InSb:S (F-43m, N_S = 9.0×10²⁰ cm⁻³, 6.25% of Sb sites), periodic array of neutral dopants, at the undoped r2SCAN+rVV10 lattice, no spin-orbit coupling by LAK on r²SCAN geometries (remark: not checked against measurements) => spectral weight kept by the unfolded band (at the Fermi surface) 67 %, share of the band on S (at the Fermi surface) 5.3 %, share of the band on the replaced atom before doping (at the Fermi surface) 3.1 %